Relaxed structures from a DFT study of the ligand transfer F* + BCl3 → Cl* + BFCl2, which hands Cl to a top Ga atom (originally bonded to 3 F and 2 O) on fluorinated β-Ga2O3(010), with 11.6 F per nm²

They can include metastable forms and reference structures, such as a clean host or a free molecule. Learned potentials proposed many of the starting structures, and made any amorphous part.

A slab (BCl3F32Ga48O56), relaxed in r2SCAN+rVV10 with the first 48 atoms held:
140
Lattice="11.595 0 0 -2.9132 11.8541 0 0 0 27.5" pbc="T T F"
F 0.421 1.846 6.002
F 6.207 1.847 6.006
F 2.45 10.017 6.001
F 8.243 10.016 6
F 1.438 5.93 6.186
F 7.235 5.929 6.186
F 4.337 5.929 6.371
F 10.134 5.93 6.371
Ga 0.072 5.023 7.224
Ga 5.868 5.022 7.224
Ga 2.802 6.839 7.224
Ga 8.6 6.838 7.224
F 1.545 0.019 7.572
F 7.342 0.02 7.572
Ga 1.18 1.976 7.566
Ga 6.975 1.976 7.567
O 1.456 3.825 7.609
F 4.438 3.794 7.647
O 7.253 3.825 7.608
F 10.237 3.793 7.646
O 1.418 8.035 7.608
O 7.216 8.034 7.609
F -1.565 8.067 7.646
F 4.232 8.066 7.645
Ga 1.692 9.885 7.566
Ga 7.489 9.884 7.566
F 1.327 11.842 7.574
F 7.126 11.844 7.573
O 0.003 5.939 8.832
O 2.871 5.923 8.832
O 5.801 5.938 8.832
O 8.669 5.922 8.832
O 2.711 2.022 8.922
O 8.508 2.022 8.923
Ga 2.882 4.02 8.894
Ga 8.68 4.019 8.893
Ga -0.009 7.841 8.893
Ga 5.79 7.84 8.894
O 0.161 9.838 8.921
O 5.959 9.839 8.92
Ga 4.268 1.071 9.055
Ga 10.066 1.071 9.054
O 0.104 1.823 9.086
O 5.9 1.823 9.087
O 2.77 10.037 9.085
O 8.567 10.038 9.085
Ga -1.396 10.79 9.053
Ga 4.402 10.79 9.053
Ga 5.764 4.841 10.318
Ga -0.04 4.853 10.326
Ga 2.901 7.018 10.314
Ga 8.711 7.008 10.322
O 4.155 3.968 10.375
O 9.954 3.964 10.375
O -1.284 7.894 10.375
O 4.509 7.894 10.364
O 7.332 3.837 10.474
O 1.535 3.852 10.466
O 1.337 8.024 10.471
O 7.133 8.011 10.462
O 4.257 0.071 10.595
O 10.062 0.058 10.585
Ga 7.141 1.841 10.567
Ga 1.341 1.861 10.559
Ga 1.535 10.016 10.566
Ga 7.329 10.005 10.557
O -1.395 11.805 10.583
O 4.413 11.782 10.607
Ga 2.973 4.084 11.886
Ga 8.78 4.059 11.896
O 0.065 5.883 11.86
O 5.862 5.863 11.863
O 2.808 5.999 11.854
O 8.613 5.976 11.855
Ga -0.11 7.8 11.897
Ga 5.692 7.776 11.855
O 2.784 2.092 11.992
O 8.586 2.072 11.998
O 0.081 9.789 11.981
O 5.88 9.77 12.001
Ga 4.356 1.085 12.149
Ga 10.158 1.076 12.128
O 5.985 1.917 12.089
O 0.159 1.971 12.07
O 2.693 9.933 12.09
O 8.507 9.894 12.067
Ga -1.489 10.789 12.125
Ga 4.309 10.791 12.184
O 4.445 7.747 13.343
O 4.214 4.128 13.359
O 10.018 4.129 13.375
Ga 5.861 4.831 13.387
Ga 0.05 4.89 13.404
Ga 2.799 7.014 13.381
Ga 8.655 6.969 13.396
O -1.326 7.741 13.383
O 1.605 3.934 13.512
O 7.417 3.902 13.533
O 7.087 7.917 13.477
O 1.26 7.972 13.523
Ga 7.242 9.941 13.543
O 1.431 0.02 13.614
Ga 1.42 1.926 13.554
Ga 7.232 1.87 13.599
Ga 1.416 9.982 13.573
O 7.2 11.837 13.614
O 4.287 0.031 13.663
O 4.368 11.812 13.733
F 5.65 2.174 14.717
F -0.125 2.151 14.795
Ga 5.605 7.858 14.767
F 8.765 9.696 14.793
O -0.011 9.771 14.841
F 2.99 9.764 14.761
O 8.664 2.102 14.864
O 2.804 2.157 14.868
Ga 8.942 3.946 14.89
Ga 3.129 3.989 14.873
F 2.789 5.932 14.862
F 8.554 5.908 14.886
F 0.112 5.959 14.894
F 5.886 5.963 14.883
Ga -0.234 7.921 14.915
O 5.87 9.662 14.894
Ga 10.058 0.909 15.223
Ga -1.432 10.937 15.218
Ga 4.145 0.965 15.272
Ga 4.475 10.852 15.372
F 8.627 11.846 16.064
F 2.682 0.044 16.278
F 4.587 7.551 16.347
F 5.881 11.819 16.287
F 3.959 4.135 16.403
F 9.707 4.102 16.449
F -1.13 7.782 16.408
Cl 5.675 0.177 16.705
F 4.307 9.705 17.084
Cl 2.1 8.133 17.205
B 3.894 8.368 17.417
Cl 4.551 7.89 18.997

A slab (BCl3F32Ga48O56), relaxed in r2SCAN+rVV10 with the first 48 atoms held:
140
Lattice="11.595 0 0 -2.9132 11.8541 0 0 0 27.5" pbc="T T F"
F 0.421 1.846 6.002
F 6.207 1.847 6.006
F 2.45 10.017 6.001
F 8.243 10.016 6
F 1.438 5.93 6.186
F 7.235 5.929 6.186
F 4.337 5.929 6.371
F 10.134 5.93 6.371
Ga 0.072 5.023 7.224
Ga 5.868 5.022 7.224
Ga 2.802 6.839 7.224
Ga 8.6 6.838 7.224
F 1.545 0.019 7.572
F 7.342 0.02 7.572
Ga 1.18 1.976 7.566
Ga 6.975 1.976 7.567
O 1.456 3.825 7.609
F 4.438 3.794 7.647
O 7.253 3.825 7.608
F 10.237 3.793 7.646
O 1.418 8.035 7.608
O 7.216 8.034 7.609
F -1.565 8.067 7.646
F 4.232 8.066 7.645
Ga 1.692 9.885 7.566
Ga 7.489 9.884 7.566
F 1.327 11.842 7.574
F 7.126 11.844 7.573
O 0.003 5.939 8.832
O 2.871 5.923 8.832
O 5.801 5.938 8.832
O 8.669 5.922 8.832
O 2.711 2.022 8.922
O 8.508 2.022 8.923
Ga 2.882 4.02 8.894
Ga 8.68 4.019 8.893
Ga -0.009 7.841 8.893
Ga 5.79 7.84 8.894
O 0.161 9.838 8.921
O 5.959 9.839 8.92
Ga 4.268 1.071 9.055
Ga 10.066 1.071 9.054
O 0.104 1.823 9.086
O 5.9 1.823 9.087
O 2.77 10.037 9.085
O 8.567 10.038 9.085
Ga -1.396 10.79 9.053
Ga 4.402 10.79 9.053
Ga -0.033 4.847 10.322
Ga 5.761 4.849 10.324
Ga 2.91 7.006 10.327
Ga 8.7 7.017 10.312
O 4.154 3.971 10.376
O 9.959 3.966 10.373
O -1.288 7.897 10.361
O 4.512 7.887 10.376
O 1.536 3.842 10.477
O 7.335 3.847 10.468
O 1.336 8.017 10.467
O 7.13 8.013 10.464
O 4.266 0.065 10.596
O 10.055 0.063 10.583
Ga 1.347 1.845 10.567
Ga 7.135 1.859 10.562
Ga 1.534 10.012 10.565
Ga 7.328 10.006 10.553
O -1.387 11.786 10.606
O 4.402 11.803 10.584
O 8.614 5.988 11.848
Ga 2.983 4.07 11.897
Ga 8.783 4.078 11.886
O 0.066 5.876 11.865
O 5.867 5.868 11.864
O 2.805 5.988 11.87
Ga -0.107 7.79 11.855
Ga 5.682 7.782 11.898
O 2.79 2.076 11.99
O 8.589 2.09 11.981
O 0.083 9.78 12.013
O 5.873 9.778 11.968
Ga 4.361 1.077 12.148
Ga 10.158 1.082 12.124
O 0.188 1.924 12.094
O 5.966 1.96 12.087
O 2.7 9.907 12.08
O 8.495 9.907 12.061
Ga 4.307 10.784 12.127
Ga -1.497 10.786 12.177
O -1.359 7.75 13.33
O 4.221 4.132 13.374
O 10.031 4.113 13.361
Ga 0.064 4.863 13.398
Ga 5.859 4.872 13.407
Ga 2.848 6.991 13.412
Ga 8.595 7.006 13.372
O 4.472 7.736 13.387
O 1.605 3.907 13.54
O 7.415 3.914 13.524
O 1.279 7.945 13.509
O 7.045 7.947 13.496
Ga 7.202 9.956 13.531
O 7.266 0.013 13.615
O 10.107 0.002 13.609
Ga 1.444 1.87 13.588
Ga 7.254 1.912 13.555
Ga 1.437 9.959 13.576
O 4.336 0 13.658
O -1.441 11.811 13.722
F 8.763 9.693 14.696
F -0.11 2.14 14.805
O 2.891 2.104 14.811
F 5.704 2.168 14.823
F 8.595 5.91 14.838
Ga -0.231 7.896 14.772
F 2.967 9.726 14.793
O 5.799 9.75 14.828
O 8.664 2.119 14.852
Ga 3.134 3.951 14.882
Ga 8.945 3.959 14.875
F 2.739 5.905 14.886
F 5.911 5.942 14.899
F 0.061 5.999 14.9
Ga 5.574 7.901 14.923
O 0.013 9.701 14.924
Ga 10.035 0.91 15.225
Ga 4.434 10.942 15.228
Ga 4.314 0.948 15.259
Ga -1.461 10.863 15.368
F 5.932 0.016 16.084
F 11.469 -0.001 16.085
F 8.701 0 16.267
F -1.356 7.604 16.3
F 9.74 4.146 16.418
F 4.587 7.777 16.363
F 3.885 4.078 16.451
Cl 2.987 0.063 16.875
Cl 7.677 7.981 17.084
F -1.848 9.724 17.052
B 9.454 8.354 17.343
Cl -1.518 7.901 18.947

A slab (ClF31Ga48O56), relaxed in r2SCAN+rVV10 with the first 48 atoms held:
136
Lattice="11.595 0 0 -2.9132 11.8541 0 0 0 27.5" pbc="T T F"
F 0.421 1.846 6.002
F 6.207 1.847 6.006
F 2.45 10.017 6.001
F 8.243 10.016 6
F 1.438 5.93 6.186
F 7.235 5.929 6.186
F 4.337 5.929 6.371
F 10.134 5.93 6.371
Ga 0.072 5.023 7.224
Ga 5.868 5.022 7.224
Ga 2.802 6.839 7.224
Ga 8.6 6.838 7.224
F 1.545 0.019 7.572
F 7.342 0.02 7.572
Ga 1.18 1.976 7.566
Ga 6.975 1.976 7.567
O 1.456 3.825 7.609
F 4.438 3.794 7.647
O 7.253 3.825 7.608
F 10.237 3.793 7.646
O 1.418 8.035 7.608
O 7.216 8.034 7.609
F -1.565 8.067 7.646
F 4.232 8.066 7.645
Ga 1.692 9.885 7.566
Ga 7.489 9.884 7.566
F 1.327 11.842 7.574
F 7.126 11.844 7.573
O 0.003 5.939 8.832
O 2.871 5.923 8.832
O 5.801 5.938 8.832
O 8.669 5.922 8.832
O 2.711 2.022 8.922
O 8.508 2.022 8.923
Ga 2.882 4.02 8.894
Ga 8.68 4.019 8.893
Ga -0.009 7.841 8.893
Ga 5.79 7.84 8.894
O 0.161 9.838 8.921
O 5.959 9.839 8.92
Ga 4.268 1.071 9.055
Ga 10.066 1.071 9.054
O 0.104 1.823 9.086
O 5.9 1.823 9.087
O 2.77 10.037 9.085
O 8.567 10.038 9.085
Ga -1.396 10.79 9.053
Ga 4.402 10.79 9.053
Ga 5.764 4.848 10.322
Ga -0.036 4.851 10.323
Ga 2.907 7.013 10.322
Ga 8.707 7.01 10.323
O 4.157 3.971 10.375
O 9.956 3.968 10.373
O -1.285 7.893 10.373
O 4.514 7.89 10.374
O 7.334 3.844 10.472
O 1.538 3.851 10.469
O 1.337 8.017 10.471
O 7.133 8.011 10.469
O 4.262 0.066 10.595
O 10.063 0.058 10.585
Ga 1.343 1.86 10.558
Ga 7.139 1.852 10.563
Ga 1.532 10.008 10.563
Ga 7.329 10.001 10.559
O -1.392 11.802 10.585
O 4.409 11.793 10.594
Ga 2.983 4.081 11.891
Ga 8.783 4.069 11.891
O 0.063 5.878 11.861
O 5.863 5.866 11.865
O 2.808 5.995 11.866
O 8.608 5.983 11.861
Ga -0.112 7.792 11.891
Ga 5.688 7.78 11.89
O 2.79 2.086 11.989
O 8.587 2.079 11.985
O 0.084 9.781 11.985
O 5.882 9.774 11.988
Ga 4.361 1.08 12.146
Ga 10.16 1.08 12.125
O 5.974 1.943 12.084
O 0.166 1.968 12.072
O 2.697 9.917 12.084
O 8.506 9.892 12.072
Ga -1.488 10.781 12.125
Ga 4.31 10.78 12.146
O 4.221 4.113 13.367
O 10.021 4.113 13.367
Ga 0.054 4.873 13.397
Ga 5.858 4.853 13.398
Ga 2.813 7.008 13.398
Ga 8.618 6.987 13.398
O -1.35 7.748 13.367
O 4.451 7.747 13.367
Ga 1.435 1.921 13.55
O 1.612 3.925 13.52
O 7.413 3.902 13.534
O 7.06 7.936 13.52
O 1.258 7.958 13.534
Ga 7.236 9.94 13.549
O 1.453 0.015 13.614
Ga 7.242 1.901 13.571
Ga 1.429 9.959 13.571
O 7.218 11.846 13.614
O 4.315 0.011 13.658
O 4.357 11.849 13.657
F 5.671 2.121 14.779
O 8.671 2.1 14.849
F -0.107 2.157 14.801
F 3.001 9.74 14.778
F 8.778 9.703 14.802
O 0 9.761 14.849
O 2.83 2.136 14.856
Ga 8.945 3.948 14.885
Ga 3.135 3.979 14.88
F 2.782 5.926 14.883
F 5.89 5.935 14.883
F 8.582 5.908 14.88
F 0.09 5.952 14.88
Ga -0.273 7.912 14.885
Ga 5.537 7.882 14.88
O 5.841 9.725 14.856
Ga 10.08 0.919 15.22
Ga -1.409 10.941 15.219
Ga 4.177 0.941 15.26
Ga 4.494 10.919 15.26
F 11.588 0.003 16.068
F 2.762 0.029 16.281
F 5.907 11.832 16.281
F 3.924 4.084 16.433
F 9.71 4.086 16.446
F -1.04 7.774 16.445
F 4.749 7.778 16.434
Cl 5.791 0.003 16.692
